Computed values

alpha-quartz silicon dioxide (P3_221, #154), N_i center, net spin 1 μB at charge 0 and 0 μB at charge -1
functional: DD-r2SCAN + one-dimensional multiphonon theory with HSE06 coupling
remark: depends on where the coupling is taken; such values missed their lab check badly, and real capture can be far faster
electron capture cross section by direct multiphonon emission at room temperature for the defect in charge state 0: 9.2e-21 cm²

WF5 adsorbed on Si-terminated tetragonal WSi2(112)
functional: r2SCAN+rVV10//rev-vdW-DF2
remark: the same calculation in rev-vdW-DF2 missed its lab check; some starts fell apart, so it may be short-lived
adsorption energy (negative values indicate binding): -2.70 eV
formation energy relative to W(s), HF(g) and H2(g): -3.68 eV

one Ga atom on free-standing graphene with a hexavacancy (one ring removed)
functional: r2SCAN+rVV10
remark: this method missed its lab check
E_ads at the most favorable site, referenced to the isolated atom, positive for binding: 5.31 eV
energy at the most stable site relative to bulk Ga: -2.27 eV
relative energy of the deepest site (zero: adatom on pristine sheet): -4.32 eV

gas-phase ion-pair formation e⁻ + BHMe → BMe⁺ + H⁻ + e⁻
functional: r2SCAN-D4//ωB97X-D3(BJ)
remark: not checked against measurements
thermochemical threshold at 0 K: 11.15 eV

nickel monosilicide (Pnma, #62), gallium diffusion via vacancies, on Si's site, paired with a vacancy of Si, axes b < a < c
functional: PBEsol on r2SCAN geometries
remark: the same calculation in r2SCAN missed its lab check; an upper bound
extrinsic diffusion activation energy (fixed vacancy concentration): 1.66 eV

clean Ru(0001), TaCl5 adsorbed, 1.01 nm² cell
functional: transition-state theory on rev-vdW-DF2//r2SCAN+rVV10
remark: this method missed its lab check on desorption
activation energy for molecular desorption from the Arrhenius equation at 250 °C: 3.37 eV
lg(k_des/s⁻¹), molecular desorption, T = 150 °C: -22.5
lg(k_des/s⁻¹), molecular desorption, T = 250 °C: -14.8
lg(k_des/s⁻¹), molecular desorption, T = 350 °C: -9.6
lg(k_des/s⁻¹), molecular desorption, T = 450 °C: -5.9

AuAl (P21/m), Au on Al's site, site of multiplicity 2 and symmetry m, lowest such form found, cell with β = 92°
functional: RPBE + dilute-defect thermodynamics
remark: not checked against measurements
effective defect formation energy E_f,eff from the local Arrhenius slope of concentration at 300 °C, stoichiometric compound: 1.04 eV
effective formation energy at 300 °C with 0.2 at.% excess Al: 1.73 eV
effective formation energy at 300 °C with 0.2 at.% excess Au: -0.07 eV

Pt2Al3 (P-3m1), Al on Pt's site
functional: DFT-r2SCAN
Ω_rel (supercell size: 180 sites): 5.0 Å³
shortest defect–Al distance: 2.65 Å
displacement of the Al defect atom from its site center: 0.15 Å
Bader charge of the Al defect atom: 0.45 e

o-HfO2 (Pca2₁, polar) with 1.56% of O sites vacant and uncompensated, clamped to the polar phase's (001) plane at +2% biaxial strain, in its own lowest orientation, Hf32O63 cell
functional: DFT (LDA)
remark: not checked against measurements
computed electronic band gap (counting any defect levels): 1.58 eV

(-7 -1 -4)/(-1 -2 3) asymmetric boundary (misorientation angle 69°) in CuAl2 (θ)
functional: RPBE
remark: not checked against measurements; a lower structure may exist
γGB: 0.37 J m-2

the reaction SiCl2F2* → SiClF2* + Cl* on Si-terminated C54-TiSi2(111)
functional: harmonic transition-state theory on rev-vdW-DF2
remark: this method missed its lab check on barriers
log10 of the rate constant of the forward reaction in s⁻¹ at 200 °C: 5.9
log10 of the rate constant of the forward reaction in s⁻¹ at 300 °C: 7.0
log10 of the rate constant of the forward reaction in s⁻¹ at 400 °C: 7.8
log10 of the reverse reaction rate per site in s⁻¹ at unit coverages and 300 °C: 2.1
reactive sticking coefficient at 300 °C (log10): -6.7

tetragonal (P42/nmc) ZrO2 with Al on 6.25% of the cation sites, compensating vacancies on 1.56% of the O sites and uncompensated vacancies on 1.56% of the O sites, stress-free, one quasi-random Zr30Al2O62 cell
functional: DFT (LDA)
remark: not checked against measurements
orientationally averaged ε∞: 5.77

Mg2Cu3Si (P63/mmc)
functional: DFT-PBEsol
remark: not checked against measurements
ballistic conductance per unit area across the (0001) plane: 0.663 ×10¹⁵ S/m²
ballistic conductance per unit area across the (10-10) plane: 0.403 ×10¹⁵ S/m²
ballistic conductance per unit area across the (11-20) plane: 0.421 ×10¹⁵ S/m²
ballistic conductance per unit area across the (10-11) plane: 0.490 ×10¹⁵ S/m²
⟨G/A⟩ in the ballistic limit, averaged over all plane normals: 0.519 ×10¹⁵ S/m²

gas-phase reaction SiMe2(NH2)2 → SiMe(NH2)2 + Me
functional: a collision-limit estimate on ωB97M-V//PBE0-D3(BJ)
remark: not checked against measurements
log10(k∞,max/s⁻¹) at 200 °C: -24.6
log10(k∞,max/s⁻¹) at 300 °C: -17.0
log10(k∞,max/s⁻¹) at 400 °C: -11.7

first transition state in the aqueous cleavage of the Si-O bond of Si(CH3)3-OSi(OH)3 (a cluster model of a silylated oxide or low-k film) by NH2O⁻, 3 further explicit waters, etchant at 1 mol/L, associative path; at this point: Si-O forms
functional: ωB97M-V/SMD//B3LYP-D4
Si(central)–O(leaving) Wiberg index: 0.58
intrinsic atomic orbital (IAO) charge on the Si center: 1.53 e
leaving O atom charge (IAO): -1.01 e
Wiberg bond index of the forming Si–O bond: 0.13

Ga2O3 in the amorphous state, O atom (neighbours Ga at 1.82 Å (which has 3 O), Ga at 1.88 Å (4 O), Ga at 2.09 Å (6 O); 3.05 Å from the defect) at interstitial H (charge 0; as a hydroxyl; nearest metals Ga at 2.1 Å, Ga at 2.4 Å, Ga at 2.6 Å, Ga at 2.9 Å and Ga at 3.4 Å)
functional: DFT-r2SCAN
remark: not checked against measurements; a learned potential made the glass; this form is never the stable one in HSE06
one-third of the trace of the ¹⁷O hyperfine tensor: -68.0 MHz
smallest-magnitude principal value of the ¹⁷O hyperfine tensor: -52.0 MHz
intermediate-magnitude principal value of the ¹⁷O hyperfine tensor: -53.0 MHz
largest-magnitude ¹⁷O A-tensor principal component: -100 MHz

cobalt aluminide (Pm-3m, #221), glide on (110) with slip vector 1/2[1-11], under 3% tensile strain along the plane's normal, counting the work against that constant stress
functional: RPBE on r2SCAN geometries
remark: not checked against measurements
unstable stacking fault energy γ_usf with relaxation only normal to the slip plane: 1014 mJ/m²
γ-surface energy at the full slip vector, atoms relaxed only perpendicular to the slip plane: 952 mJ/m²

P42/nmc tetragonal HfO2, La on 6.25% of cation sites, compensating O vacancies on 1.56% of O sites, stress-free, one quasi-random Hf30La2O63 cell
functional: r2SCAN+rVV10
remark: not checked against measurements; the tetragonal cell is distorted, and is tetragonal only on average
orientationally averaged ε∞: 4.72

non-crystalline In-Ga oxide of metal composition In:Ga = 3:1, O atom (bonded to 2 In and 1 Ga; 2.76 Å from the defect) at an O vacancy holding one H (charge +1; as H on metal; the missing O was bonded to 2 In and 2 Ga; nearest metals Ga at 2.0 Å, In at 2.1 Å, Ga at 2.3 Å, In at 2.7 Å and Ga at 3.3 Å)
functional: HSE06 on r2SCAN geometries
remark: such values missed their lab check; a learned potential made the glass
¹⁷O quadrupolar coupling constant C_Q: 5.14 MHz

gaseous HfCl, name: hafnium monochloride
functional: ωB97X-D3(BJ)
energy of zero-point vibrations: 0.024 eV
ω_harm: 384 cm⁻¹

6-coordinate surface site on α-AlF3(01-12), ligand transfer F* + Hhfac → hfac* + HF, which hands hfac to a top Al atom (originally bonded to 6 F), 1.92 nm² cell
functional: RPBE//r2SCAN+rVV10
remark: r2SCAN+rVV10 missed its lab check on barriers
activation barrier relative to the adsorbed state: 1.97 eV
transition-state energy relative to the separated reactants: 1.65 eV
ETS − E_products(ads): 1.90 eV

gas-phase dissociative ionization e⁻ + AlMeCl → AlCl + CH3⁺ + 2 e⁻
functional: ωB97M-V//ωB97X-D3(BJ)
remark: not checked against measurements
thermochemical threshold at 0 K: 11.06 eV

gas-phase reaction Mo(MeCp)(CO)2(NO) + Si(NH2)4 → Mo(NH2)(CO)2(NO) + Si(NH2)3(cyclo[C(CH3)CHCHCHCH]), second reactant: a molecular model of an amino group; surface modeled: silicon nitride
functional: ωB97M-V//ωB97X-D3(BJ)
remark: another of the model's groups binds in the highest saddle, which may lie too low
ratio of the Eckart tunneling-corrected to the uncorrected rate constant for the highest TS at 100 °C: 1
ratio of the Eckart tunneling-corrected to the uncorrected rate constant for the highest TS at 200 °C: 1
ratio of the Eckart tunneling-corrected to the uncorrected rate constant for the highest TS at 300 °C: 1
ratio of the Eckart tunneling-corrected to the uncorrected rate constant for the highest TS at 400 °C: 1

gas-phase reaction Zr(OH)4 → Zr(OH)3 + OH
functional: a collision-limit estimate on PBE0-D3(BJ)
remark: not checked against measurements
log10(k∞,max/s⁻¹) at 200 °C: -39.2
log10(k∞,max/s⁻¹) at 300 °C: -29.5
log10(k∞,max/s⁻¹) at 400 °C: -22.8

gaseous GeOI⁺, rearranged, cation of: iodooxogermanium
functional: ωB97M-V//ωB97X-D3(BJ)
spin degeneracy of the electronic ground state: 1

the reaction NiCp(NO)(g) + AlH(CH3)2(g) → NiAl(s) + CpH(g) + HCN(g) + CO(g) + 5/2 H2(g)
functional: ωB97M-V with measured sublimation enthalpies and rev-vdW-DF2's formation energy of the solid
remark: this method missed its lab check
ΔH_rxn(298 K): -2.38 eV

beta-Si3N4 (P63/m), O on N's site, on the N site with 3 Si neighbours at a mean 1.73 Å, net spin 0 μB at charge +1 and 1 μB at charge 0
functional: DD-r2SCAN
remark: one charge is never the lowest (negative U); one vibration describes it poorly; such barriers missed their lab check, and real ones can be far lower
classical h⁺ capture barrier (CCD curve crossing, q_initial = 0): 1.26 eV

process PdI2(g) + e⁻ → PdI(g) + I⁺(g) + 2e⁻
functional: B2GP-PLYP-D3(BJ)//ωB97X-D3(BJ)
remark: not checked against measurements; includes a large, rough spin-orbit shift
thermochemical threshold at 0 K: 12.16 eV

hydroxylated α-Al2O3(0001), with 15.3 bridging OH per nm², band of the bend of OH bonded to two Al (the 2nd highest in wavenumber of 3 such; 2 modes per cell) at the reacting site after the step O-H* + MoF6 → O-MoF5* + HF, 1.4 nm² cell
functional: r2SCAN+rVV10
remark: not checked against measurements; the product may have lower forms
IR intensity per cell with the field normal to the surface: 13 km/mol

gas-phase reaction BH2(NEt2) → BH(NEt2) + H
functional: PBE0-D3(BJ)
r(B-H), leaving ligand, reactant geometry: 1.198 Å
total Wiberg-Mayer bond order to the dissociating ligand: 0.98
compliance-based force constant of the bond that breaks: 367 N/m
q_Bader(leaving ligand) in the reactant: -0.64 e
electronic bond dissociation energy without fragment relaxation: 450 kJ mol⁻¹

Ta5Sb4 (I4/m, #87), r2SCAN structure
functional: PBEsol + Boltzmann transport with a constant mean free path
remark: not checked against measurements
orbital MR (B ⊥ I, Bλ = 100 T nm, three-axis average): 2.9 %
orbital MR (B ⊥ I, Bλ = 1000 T nm, three-axis average): 82 %
ordinary (orbital) longitudinal magnetoresistance averaged over three axes at a field–mean-free-path product of 100 T nm: 2.3 %
ordinary (orbital) longitudinal magnetoresistance averaged over three axes at a field–mean-free-path product of 1000 T nm: 54 %

non-crystalline In-Zn oxide of metal composition In:Zn = 2:1, O atom (neighbours In at 2.12 Å (which has 5 O), In at 2.13 Å (3 O), Zn at 2.19 Å (5 O), In at 2.23 Å (6 O); 2.92 Å from the defect) at an O vacancy holding one H (charge 0; as H on metal; the missing O was bonded to 3 In; nearest metals In at 1.7 Å, Zn at 2.4 Å, In at 2.5 Å, Zn at 2.5 Å and Zn at 3.2 Å)
functional: HSE06 on r2SCAN geometries
remark: not checked against measurements; a learned potential made the glass; the structure isn't a minimum in HSE06; it may ionize in a larger cell; this form is never the stable one in HSE06
one-third of the trace of the ¹⁷O hyperfine tensor: -23.0 MHz
smallest-magnitude principal value of the ¹⁷O hyperfine tensor: -15.9 MHz
intermediate-magnitude principal value of the ¹⁷O hyperfine tensor: -16.0 MHz
largest-magnitude ¹⁷O A-tensor principal component: -37.1 MHz